Computed values

Task: estimate the r2SCAN+rVV10 result for the band of the symmetric N-H stretch of hydrogen-bonded NH2 bonded to Si (one mode per cell) at the reacting site after the step N-H* + Hf(NEtMe)4 → N-Hf(NEtMe)3* + HNEtMe on NH2-functionalized (101) face of α-cristobalite SiO2 (4.9 groups/nm²) (cell area 1.6 nm²) (remark: not checked against measurements; one of several forms of this termination; the product may have lower forms).
Answer: infrared intensity per cell for polarization perpendicular to the surface 66 km/mol

Q: What does r2SCAN+rVV10 give for the band of the Ge-H stretch of GeH bonded to two Si (one mode per cell) at the reacting site after the step Cl* + H* → HCl(g) (with both atoms from the first of two neighbouring top atoms that aren't dimerised (SiH-Cl and GeH-H); each site atom also has an outer H) on Si(001)-(2×1) slab with the remaining surface sites passivated by hydrogen (cell area 2.4 nm²) (remark: not checked against measurements; this method's intensities are noisy on Si and Ge, and weak ones by twofold or more; the product may have lower forms)?
A: The infrared intensity per cell for polarization perpendicular to the surface is 25 km/mol.

Q: What does r2SCAN+rVV10 give for the band of the symmetric N-H stretch of weakly hydrogen-bonded NH2 bonded to Si (5 modes per cell) at the reacting site before the step Mo(CO)6 → Mo(CO)5* + CO on β-Si3N4(0001) with 6.0 NH2 and 6.0 NH per nm² (1.5 nm² cell) (remark: not checked against measurements)?
A: The infrared intensity per cell for polarization perpendicular to the surface is 0.0 km/mol.